Computed values

We ran LAK on r²SCAN geometries on an O atom (bonded to 4 In; 3.70 Å from the defect) at an O vacancy holding one H (charge +1; as H on metal; the missing O was bonded to 3 In and 1 Zn; nearest metals In at 2.3 Å, In at 2.4 Å, In at 2.4 Å, Zn at 2.7 Å and In at 2.9 Å) in amorphous InZnO_x (In/Zn = 2/1) (remark: such values missed their lab check; a learned potential made the glass; the structure isn't a minimum in HSE06; includes a lasting rearrangement of the glass) and found that its ¹⁷O quadrupolar coupling constant C_Q is 1.84 MHz. When the reaction N2H4* → 2 NH2* on Mo(110) precovered with 1.1 C6H6 per nm² (1.75 nm² cell) is calculated with optB88-vdW//rev-vdW-DF2 (remark: the same calculation in rev-vdW-DF2 missed its lab check on clean surfaces' barriers; the clean surface's cell may differ in width), the transition-state destabilization relative to the clean surface, both energies referenced to the gas (positive = less stable) is 0.35 eV. When the transition state in the aqueous oxidation of the Ge-Ge bond of Ge(GeH3)3-GeH3 (a cluster model of germanium) by H2O2 with F⁻ (3 further explicit waters, etchant at 1 mol/L, its parts already together, one-step oxidation; at this point: 2 Ge-O bonds form, Ge-Ge breaks, O-O breaks and H transfer) is calculated with ωB97M-V/SMD//B3LYP-D4, the bond order (Wiberg) of the Ge–Ge linkage to the departing fragment is 0.77, the IAO net charge q(Ge) of the central atom is -0.05 e, the leaving-germanium IAO charge is 0.42 e and the Wiberg bond index of the forming Ge–O bond is 0.18. We ran HSE06 + one-dimensional multiphonon theory on Mo on In's site next to a vacancy of In in bixbyite In2O3 (Ia-3) (on the In site with 6 O neighbours at a mean 2.18 Å and the In site with 6 O neighbours at a mean 2.19 Å, net spin 1 μB at charge +1 and 0 μB at charge 0) (remark: one charge is never the lowest (negative U); the carrier changes its orbital on the way; other routes probably dominate; such values missed their lab check badly, and real capture can be far faster) and found that its electron trapping cross-section at room temperature, direct multiphonon mechanism, trap charge +1 before capture is 8.8e-15 cm², its electron trapping cross-section at 150 K, direct multiphonon mechanism, trap charge +1 before capture is 1e-14 cm², its electron trapping cross-section at 450 K, direct multiphonon mechanism, trap charge +1 before capture is 7.8e-15 cm², its Cn (300 K, direct multiphonon capture, defect charge q = +1 before capture) is 2.2e-07 cm³/s and its Ea of the electron capture cross section around 300 K, defect initially in charge state +1 is -0.01 eV. When gaseous PH(NEt2)2 (name: bis(diethylamino)phosphine) is calculated with ωB97X-D3(BJ), the zero-point energy correction is 7.944 eV. When a near-interfacial H_i defect in the a-Al2O3/single-layer MoS2 heterostructure (depth of 2.4 Å in amorphous Al2O3 from interface 1, 1 O neighbor(s) in charge state +1, 1 H neighbor(s) in charge state -1) is calculated with TASK (remark: one site in one model; a metastable level in HSE06; the defect moves or rebonds away from this site; the same calculation in HSE06 missed its lab check), the CTL (0/-1) referenced to the VBM of single-layer MoS2 is 0.65 eV. When an O atom (bonded to 1 In and 4 Zn at 2.01 to 2.29 Å) in amorphous In-Zn oxide (In:Zn = 1:2) (defect-free, quenched sample 6) is calculated with HSE06 on r²SCAN geometries (remark: such values missed their lab check; a learned potential made the glass), the ¹⁷O quadrupolar coupling constant C_Q is 1.47 MHz. When an O atom (bonded to 1 In and 2 Ga; 2.46 Å from the defect) at an O vacancy with one H 3.6 Å away (charge -1; as H on metal; the missing O was bonded to 2 In and 1 Ga; the metals nearest to the vacant site are Zn at 1.5 Å, In at 1.9 Å, Zn at 2.1 Å, Zn at 2.6 Å and Ga at 3.0 Å) in a-InGaZnO4 (cooling rate 270 K/ps) is calculated with DFT (r2SCAN) (remark: not checked against measurements; a learned potential made the glass; metals trap two of the electrons, and in HSE06 such forms are almost never as stable as charge +1; includes a lasting rearrangement of the glass; without the cell's charged background, about 0.2 eV higher per unit of positive charge; with the core hole its sign may differ), the initial-state O 1s core-level binding energy shift relative to the O average in the defect-free film is -0.11 eV and the initial-state oxygen 1s core-electron binding energy minus that of the same atom without the defect is -0.04 eV.